First-principles data

- ScInN2 (space group Pmma), (100) surface, 11.3 Å film: DFT-r2SCAN mean distance to the nearest neighbour 2.198 Å, distance between the film's outermost nuclei 9.665 Å, shortest distance between two atoms 2.081 Å
- tetragonal MnFe₃ (space group I4/mmm), (100) facet, 5.1 Å film: DFT-PBEsol (remark: doubtful) mean distance to the nearest neighbour 2.421 Å, distance between the film's outermost nuclei 3.955 Å, shortest distance between two atoms 2.378 Å
- hexagonal CrRh₂ (space group P6̄2m), (101̄0) facet, 12.2 Å film: DFT-r2SCAN (remark: doubtful) mean distance to the nearest neighbour 2.526 Å, distance between the film's outermost nuclei 10.59 Å, shortest distance between two atoms 2.485 Å
- orthorhombic ScSe₅ (space group Cmcm), 2D slab, 1 layer: r²SCAN+D3(BJ) mean distance to the nearest neighbour 2.507 Å, height between the outermost atoms 5.689 Å, lattice constant a 3.516 Å, lattice constant b 12.37 Å
- tetragonal Co₄PdAl₅ (space group P4/mmm), (101) facet, 8.3 Å film: DFT-r2SCAN mean distance to the nearest neighbour 2.453 Å, distance between the film's outermost nuclei 7.891 Å, shortest distance between two atoms 2.384 Å
- tetragonal NpAs₂ (space group P4/nmm), (100) facet, 5.9 Å film: DFT-PBEsol mean distance to the nearest neighbour 2.739 Å, distance between the film's outermost nuclei 3.764 Å, shortest distance between two atoms 2.713 Å
- Fe2Co, (001) film, about 12 Å thick ({110} on the underlying cubic axes), with Mn for the outermost Fe: DFT-PBEsol mean distance to the nearest neighbour 2.411 Å, height between the outermost atoms 9.853 Å, distance from a replaced site to the nearest atom of the rest of the film 2.410 Å
- cubic MgPtPdGe (space group F4̄3m), (110) facet, 8.8 Å film: DFT-r2SCAN mean distance to the nearest neighbour 2.589 Å, distance between the film's outermost nuclei 6.937 Å, shortest distance between two atoms 2.478 Å
- tetragonal CoPtCu (space group I4mm), (100) facet, 5.3 Å film: DFT-PBEsol mean distance to the nearest neighbour 2.399 Å, distance between the film's outermost nuclei 3.812 Å, shortest distance between two atoms 2.175 Å
- rhombohedral Sc₄PdZnGa₂ (space group R3̄m), (112̄0) facet, 11.7 Å film: DFT-r2SCAN mean distance to the nearest neighbour 2.793 Å, distance between the film's outermost nuclei 9.636 Å, shortest distance between two atoms 2.630 Å
- tetragonal CrP (space group I4₁md), (100) facet, 6.0 Å film: DFT-PBEsol (remark: doubtful) mean distance to the nearest neighbour 2.278 Å, distance between the film's outermost nuclei 4.793 Å, shortest distance between two atoms 2.223 Å
- rhombohedral Sc₂SnN (space group R3̄m), (112̄0) facet, 8.2 Å film: DFT-r2SCAN mean distance to the nearest neighbour 2.358 Å, distance between the film's outermost nuclei 6.904 Å, shortest distance between two atoms 2.068 Å
- HfTa₂Mn₃, (110)-oriented film, about 9 Å thick, with Re for the outermost Mn: DFT-PBEsol mean distance to the nearest neighbour 2.624 Å, height between the outermost atoms 6.959 Å, distance from a replaced site to the nearest atom of the rest of the film 2.609 Å
- monoclinic Al₂Ge₂O₇ (space group C2/c), (001) facet, 9.1 Å film: DFT-r2SCAN mean distance to the nearest neighbour 1.742 Å, distance between the film's outermost nuclei 7.545 Å, shortest distance between two atoms 1.698 Å
- hexagonal ScCuIn (space group P6̄2m), (101̄0) facet, 12.7 Å film: DFT-r2SCAN mean distance to the nearest neighbour 2.712 Å, distance between the film's outermost nuclei 11.26 Å, shortest distance between two atoms 2.651 Å
- tetragonal Mg₄VO₅ (space group I4/m), (001) facet, 4.2 Å film: DFT-HSE06 (remark: not the ground state) mean distance to the nearest neighbour 2.083 Å, distance between the film's outermost nuclei 2.161 Å, shortest distance between two atoms 2.073 Å
- cubic Mn₃CoSi (space group P2₁3), (001) facet, 6.0 Å film: DFT-PBEsol (remark: doubtful) mean distance to the nearest neighbour 2.321 Å, distance between the film's outermost nuclei 5.447 Å, shortest distance between two atoms 2.191 Å
- rhombohedral Co (space group R3̄m), (0001) facet, 22.6 Å film: DFT-r2SCAN mean distance to the nearest neighbour 2.313 Å, distance between the film's outermost nuclei 21.52 Å, shortest distance between two atoms 2.239 Å
- orthorhombic YbBr₂ (space group Pbcn), (110) facet, 10.1 Å film: DFT-HSE06 mean distance to the nearest neighbour 2.861 Å, distance between the film's outermost nuclei 8.864 Å, shortest distance between two atoms 2.811 Å
- monoclinic ordered Hg₀.₂₅Zn₀.₇₅S₀.₂₅Se₀.₇₅ (space group Cm), (010) facet, 4.0 Å film: DFT-HSE06 mean distance to the nearest neighbour 2.357 Å, distance between the film's outermost nuclei 2.706 Å, shortest distance between two atoms 2.255 Å
- tetragonal ordered Cd₀.₈Hg₀.₂Te (space group I4̄m2), (100) facet, 6.9 Å film: DFT-HSE06 mean distance to the nearest neighbour 2.790 Å, distance between the film's outermost nuclei 5.035 Å, shortest distance between two atoms 2.773 Å
- rhombohedral Pt₃Cu₂ (space group R3̄m), (101̄1) facet, 9.4 Å film: DFT-r2SCAN mean distance to the nearest neighbour 2.560 Å, distance between the film's outermost nuclei 8.343 Å, shortest distance between two atoms 2.494 Å
- V2MoMn, (110) film, about 8 Å thick, with Fe for the outermost Mn: DFT-PBEsol mean distance to the nearest neighbour 2.457 Å, height between the outermost atoms 6.196 Å, distance from a replaced site to the nearest atom of the rest of the film 2.391 Å
- Cd5STe4 (space group I-4m2), (100) surface, 6.8 Å film: DFT-HSE06 mean distance to the nearest neighbour 2.709 Å, distance between the film's outermost nuclei 5.056 Å, shortest distance between two atoms 2.512 Å
- Cs2AgFeCl6 (space group Fm-3m), (110) surface, 14.3 Å film: DFT-HSE06 (remark: not the ground state) mean distance to the nearest neighbour 2.672 Å, distance between the film's outermost nuclei 14.29 Å, shortest distance between two atoms 2.250 Å
- Zr₂ZnIn, (100)-oriented film, about 11 Å thick ({110} on the underlying tetragonal axes), with Sn for the outermost In: DFT-PBEsol mean distance to the nearest neighbour 2.959 Å, height between the outermost atoms 8.958 Å, distance from a replaced site to the nearest atom of the rest of the film 2.990 Å
- monoclinic SnGe₂Te₆ (space group C2/c), (010) facet, 12.3 Å film: DFT-r2SCAN mean distance to the nearest neighbour 2.670 Å, distance between the film's outermost nuclei 11.60 Å, shortest distance between two atoms 2.583 Å
- tetragonal BaPt₄Al₄ (space group I4/m), (100) facet, 8.7 Å film: DFT-r2SCAN mean distance to the nearest neighbour 2.542 Å, distance between the film's outermost nuclei 7.658 Å, shortest distance between two atoms 2.429 Å
- monoclinic Ta₃Nb₈ (space group C2/m), (001) facet, 6.2 Å film: DFT-r2SCAN mean distance to the nearest neighbour 2.707 Å, distance between the film's outermost nuclei 5.079 Å, shortest distance between two atoms 2.552 Å
- AuO (space group C2/c), (001) surface, 5.1 Å film: DFT-r2SCAN mean distance to the nearest neighbour 1.960 Å, distance between the film's outermost nuclei 3.972 Å, shortest distance between two atoms 1.937 Å
- monoclinic ordered NaCl₀.₈Br₀.₂ (space group C2/m), (110) facet, 11.4 Å film: DFT-HSE06 mean distance to the nearest neighbour 2.691 Å, distance between the film's outermost nuclei 10.58 Å, shortest distance between two atoms 2.547 Å
- BaRh₂In, (101̄0)-oriented film, about 12 Å thick (on the ordered crystal's own axes), with Co for the outermost Rh: DFT-PBEsol mean distance to the nearest neighbour 2.590 Å, height between the outermost atoms 10.03 Å, distance from a replaced site to the nearest atom of the rest of the film 2.311 Å